6H-RbNiF3: calculated and measured properties

Debye temperature: calculated: r²SCAN+U 380 K | lab: 325 K (single crystal, calorimetric, low temperature, lattice part after subtracting calculated spin-wave specific heat, ac calorimetry)
Curie-Weiss temperature: calculated: r²SCAN+U -165 K | lab: -130 K (6H); -300 K (6H, Curie-Weiss susceptibility fit)
Net moment: calculated: PBE+U 0 μB/atom; r2SCAN 0 μB/atom; r²SCAN+U 0.134 μB/atom | lab: 0.152 μB (saturation moment per atom, 6H)
Density: calculated: r²SCAN+U 4.73 g/cm³ | lab: 4.742 g/cm³ (6H, single crystal, X-ray density, X-ray diffraction); 4.74 g/cm³ (6H, powder, X-ray density, X-ray diffraction)
Lattice constant c: calculated: PBE+U 14.49 Å | lab: 14.31 Å (hexagonal, 298 K)